Q: What does PBEsol give for a kink in a ledge lying along [1-11] on the (110) surface plane of NiAl (nickel monoaluminide) in Pm-3m, cubic (unreconstructed (10 7 -2) vicinal, kink spacing 11.6 Å, terrace width 8.5 Å, kink with 0.5 excess Al atoms relative to bulk and terraces, averaged over Ni atoms with 8 neighbours within 2.98 Å)?
A: The outward displacement from the bulk site (normal to the vicinal surface) is -0.22 Å, the mean change in its bond lengths from the bulk is -3.7 % and the centre of its occupied d states (relative to the Fermi level) is -1.83 eV.

Q: What does HSE06 give for the Mg-Mg pair (Mg<sub>Si</sub>–Mg<sub>Si</sub>) in 4H-carborundum (4H polytype, charge -1, spin 3/2, on the hexagonal site of Si and the quasi-cubic site of Si, about C1 symmetry, nucleus: Mg with 4 C at 2.05 to 2.15 Å, part of the defect, 2.09 Å from the atom with the most spin) (remark: the isotropic part lacks core polarization)?
A: The principal ²⁵Mg hyperfine value (smallest in size) is 1.38 MHz, the principal ²⁵Mg hyperfine value (middle in size) is 3.54 MHz and the principal ²⁵Mg hyperfine value (largest in size) is 5.08 MHz.

Q: What does r²SCAN+rVV10 give for the band of the rock of NH2 bonded to Ga (mixed with the wag of NH2 bonded to Ga and Hf; twist of NH2 bonded to Ga and Hf; the higher in wavenumber of 2 such; one mode per cell) at the reacting site after the step N-H* + HfCl4 → N-HfCl3* + HCl on GaN(10-10), with one NH2 on each top Ga and one H on each top N (1.0 nm² cell) (remark: the product may have lower forms)?
A: The harmonic wavenumber is 930 cm-1.

Q: What does harmonic transition-state theory on r²SCAN+rVV10//rev-vdW-DF2 give for the decomposition of surface-bound Pt(CH<sub>3</sub>)<sub>2</sub>(CO)<sub>2</sub> to surface-bound Pt(CH<sub>2</sub>)(CH<sub>3</sub>)(CO)<sub>2</sub> and hydrogen adatom on Pt(111) (remark: the same calculation in rev-vdW-DF2 missed its lab check on barriers)?
A: The log10 of the forward rate constant in s⁻¹ (200 °C) is 6.4, the log10 of the forward rate constant in s⁻¹ (300 °C) is 7.5, the log10 of the forward rate constant in s⁻¹ (400 °C) is 8.2 and the log10 of the reaction probability per collision from the gas (300 °C) is 0.0.

Q: What does r²SCAN+rVV10 with HSE06 band edges give for an Ag atom occupying a Mo lattice site in hexagonal molybdenum(IV) telluride (remark: a further charge may be stable)?
A: The highest stable charge is 1 e.

Task: estimate the HSE06 on r²SCAN geometries result for an O atom (bonded to 2 In and 1 Ga; 2.75 Å from the defect) at an O vacancy holding one H (charge +1; as H on metal; the missing O was bonded to 1 In, 1 Ga and 1 Zn; nearest metals Ga at 1.7 Å, Zn at 1.8 Å, In at 2.3 Å, Zn at 3.4 Å and In at 3.5 Å) in amorphous In-Ga-Zn oxide (In:Ga:Zn = 5:1:3) (remark: such values missed their lab check; a learned potential made the glass).
Answer: quadrupole coupling C_Q of ¹⁷O 5.63 MHz

Task: estimate the PBEsol on rescaled r²SCAN geometries result for a free-standing 1.12 nm thick (110) film of W in Im-3m (5 atomic layers, with 7 N atoms/nm² adsorbed in an ordered layer on the top face, 300 K, current along [001]) (remark: not checked against measurements).
Answer: ballistic conductance per width (Fermi level shifted by -0.2 eV) 12.5 G₀/nm, ballistic conductance per width (Fermi level shifted by -0.1 eV) 12.8 G₀/nm, ballistic conductance per width (Fermi level shifted by +0.1 eV) 11.4 G₀/nm and ballistic conductance per width (Fermi level shifted by +0.2 eV) 11.7 G₀/nm

Task: estimate the r²SCAN+rVV10 result for Cp2Mg on the bare (111) face of Al (molecular adsorbate, areal density 0.91 nm⁻²) (remark: this method missed its lab check).
Answer: adsorption energy (negative if bound) -0.56 eV

Q: What does HSE06 on r²SCAN+rVV10 geometries give for Y-doped antipolar orthorhombic Pbca HfO<sub>2</sub> with 6.25% Y on the cation sites and 1.56% charge-compensating O vacancies on the O sites (coherent with the (001) plane of the polar phase at -1% biaxial strain, in its own most stable orientation, one SQS supercell (Hf<sub>30</sub>Y<sub>2</sub>O<sub>63</sub>)) (remark: not checked against measurements)?
A: The highest filled level relative to the polar Pca21 film's (aligned at the anions) is -0.14 eV and the lowest empty level relative to the polar Pca21 film's (aligned at the anions) is 0.45 eV.

Task: estimate the rev-vdW-DF2 result for an ordered monolayer of the carboxylic acid C8H8O2 (R-COOH → RCOO* + ½ H2, R = benzyl) on bare Au(111) surface (surface density 3.92 molecules per nm², 2 in each cell) (remark: this kind of calculation missed its lab check; such changes were mostly too negative; without the herringbone reconstruction).
Answer: change in work function on coating -0.64 eV

Q: What does optB88-vdW//rev-vdW-DF2 give for the reaction SiH3CH3* → SiH2CH3* + H* on Si-terminated MnP-type RhSi(011) (axes b < a < c) precovered with 4.4 PF3 per nm² (1.58 nm² cell) (remark: the same calculation in rev-vdW-DF2 missed its lab check on clean surfaces' barriers; any barrier to entering the layer is left out)?
A: The energy of the transition state relative to the gas-phase reactant is -0.19 eV.

Task: estimate the r²SCAN result for a Ga atom (neighbours O at 1.85, 1.96, 1.97 and 2.19 Å; H at 1.60 Å; nearest metal Ga at 3.04 Å; 1.6 Å from the defect) at interstitial H (charge -1; as H on metal; nearest metals Ga at 1.6 Å, Zn at 2.1 Å, In at 2.8 Å, Zn at 3.0 Å and Zn at 3.2 Å) in amorphous In-Ga-Zn-O (In:Ga:Zn = 1:2:1) (remark: not checked against measurements; a learned potential made the glass; usually not the lowest form at this charge; without the cell's charged background, about 0.2 eV higher per unit of positive charge; with the core hole its sign may differ).
Answer: initial-state Ga 1s binding-energy shift (relative to its element's mean in the defect-free film) -0.13 eV and initial-state Ga 1s binding-energy shift (relative to the same atom without the defect) -0.35 eV

Task: estimate the B3LYP-D4/C-PCM result for the first transition state in the aqueous cleavage of the Si-O bond of Si-OH at a corner of the cube Si8O12, whose other corners bear H (a cluster model of SiO2) by water (helped by H3PO4) (3 further explicit waters, etchant at 1 mol/L, associative path; at this point: Si-O forms and 2 H transfers).
Answer: Si-O distance (bond to the leaving group) 1.751 Å, magnitude of the imaginary frequency 517 cm-1, Si-O distance (forming bond) 1.801 Å and angle between the forming bond and the bond to the leaving group 84 degrees

Task: estimate the r²SCAN result for (100) cleavage with N occupying interstitial sites on the fracture plane in Mo (molybdenum) in Im-3m, cubic (2.52 N atoms/nm² (1 per 4 primitive surface cells), charge-neutral supercell, cleaved between atomic layers 1.58 Å apart) (remark: r2SCAN probably overstates the clean faces' magnetism).
Answer: traction (at a rigid opening of 2.2 Å) 11.1 GPa

Task: estimate the rev-vdW-DF2//r²SCAN+rVV10 result for SiH2Cl2 adsorbed on AlN(10-10), with one F on each top Al and one H on each top N (coverage 1.08 per nm², intact) (remark: not checked against measurements; at best metastable, as a reacted form is lower in r2SCAN+rVV10).
Answer: adsorption energy (negative if bound) -0.41 eV

Q: What does HISS give for a Ti atom occupying a B lattice site in cubic boron monoarsenide (total spin moment of 0 μB in the +1 charge state and 1 μB in the 0 charge state, with a metastable structure in the +1 charge state) (remark: such barriers missed their lab check, and real ones can be far lower)?
A: The classical capture barrier from the configuration-coordinate curves (hole capture at charge 0) is 0.28 eV and the Marcus capture barrier (hole capture at charge 0) is 0.27 eV.

Q: What does optB86b-vdW give for a parallel bilayer of CdI2-type CaBr2 midway between AbC AbC and AbC BcA stacking (site letters run upward through the stack, cations lowercase and anions uppercase) (remark: not checked against measurements; sensitive to the choice of valence shells)?
A: The energy relative to AbC AbC stacking is 14.85 meV per unit cell and the interlayer spacing between the facing atomic planes is 3.273 Å.

Q: What does r²SCAN with HSE06 band edges give for Ar in an interstitial position in InAl<sub>3</sub>As<sub>4</sub> in P-43m, cubic (alloy with an ordered atomic arrangement) (remark: the carriers may be the host's own; a lower state may be missing)?
A: The zero phonon line (electron capture at charge +2) is 1.64 eV, the relaxation energy (electron capture at charge +2) is 0.84 eV, the mean phonon energy (electron capture at charge +2) is 18 meV, the lower bound on the Huang Rhys factor (electron capture at charge +2) is 47.9, the classical barrier to nonradiative capture (electron capture at charge +2) is 0.19 eV and the emission width at 300 K (electron capture at charge +2) is 0.50 eV.

Q: What does HSE06 + one-dimensional multiphonon theory give for the C-Te pair (C<sub>i</sub>–Te<sub>Si</sub>) in diamond cubic elemental silicon in Fd-3m, cubic (N↑ − N↓ equivalent to 0 μB at q = +2 and 1 μB at q = +1) (remark: the carrier changes its orbital on the way; such values missed their lab check badly, and real capture can be far faster)?
A: The direct multiphonon capture cross-section at 300 K (hole capture at charge +1) is 7.9e-20 cm², the direct multiphonon capture cross-section at 150 K (hole capture at charge +1) is 8.4e-24 cm², the direct multiphonon capture cross-section at 450 K (hole capture at charge +1) is 1.8e-18 cm², the direct multiphonon capture coefficient at 300 K (hole capture at charge +1) is 1.2e-12 cm³/s and the activation energy of the capture cross-section near 300 K (hole capture at charge +1) is 0.24 eV.

Task: estimate the r²SCAN result for an In atom (with a share of the trapped electrons; neighbours O at 2.12, 2.18, 2.18, 2.30 and 2.45 Å; nearest metal Ga at 3.12 Å; 2.07 Å from the defect) at an O vacancy (charge 0; the missing O was bonded to 2 In and 1 Ga; nearest metals In at 1.9 Å, In at 2.1 Å, Ga at 2.1 Å, In at 3.4 Å and In at 3.5 Å) in amorphous In-Ga oxide (In:Ga = 3:1) (remark: such values missed their lab check, which had only other elements; a learned potential made the glass; it may ionize in a larger cell).
Answer: quadrupole coupling C_Q of ¹¹⁵In -193 MHz and field-gradient asymmetry η 0.40

Q: What does r²SCAN+rVV10 give for single V atom on freestanding monolayer 1H-MoSe<sub>2</sub> with one Mo and three adjacent Se atoms removed from the upper face (at the saddle point for penetration through the sheet)?
A: The height above the sheet's mid-plane is -0.73 Å, the Bader charge of V is 1.03 e, the Hirshfeld moment of V is 0.08 μB, the net spin moment is 1 μB, the shortest V-Se distance is 2.39 Å and the shortest V-Mo distance is 2.47 Å.

Task: estimate the r²SCAN result for an In atom (bonded to 5 O; to 6 O without the defect; 1.88 Å from the defect) at an O vacancy (charge 0; the missing O was bonded to 3 In; nearest metals In at 1.8 Å, In at 1.9 Å, In at 2.2 Å, Zn at 3.4 Å and Zn at 3.5 Å) in amorphous In-Zn-O with In:Zn = 5:1 (remark: such values missed their lab check, which had only other elements; a learned potential made the glass; it may ionize in a larger cell; includes a lasting rearrangement of the glass).
Answer: quadrupole coupling C_Q of ¹¹⁵In -118 MHz and field-gradient asymmetry η 0.44

Task: estimate the HSE06 result for the S-Ge pair (S<sub>C</sub>–Ge<sub>C</sub>) in C (carbon) in Fd-3m, cubic (charge -1, spin 1/2, about Cs symmetry, nucleus: C with 4 C at 1.51 to 1.59 Å, 4.17 Å from the atom with the most spin, mean of 2 alike).
Answer: isotropic ¹³C hyperfine coupling a 23.1 MHz, axial ¹³C hyperfine coupling b (A∥ = a + 2b) -0.41 MHz, net spin on the atom (in its Voronoi cell) 0.014 electrons, net s spin on the atom (in its PAW sphere) 0.003 electrons and net p spin on the atom (in its PAW sphere) -0.001 electrons

Task: estimate the HSE06-D3(BJ)//r²SCAN+rVV10 result for the etch reaction 1/2 Fe2O3(s) + 3 HCOOH(g) → Fe(HCOO)3(g) + 1.5 H2O(g) of Fe<sub>2</sub>O<sub>3</sub>(s) in R-3c (remark: only r2SCAN+rVV10 has a lab check's verdict; the last uptake includes an O atom's return to its site).
Answer: overall reaction energy per atom removed 0.78 eV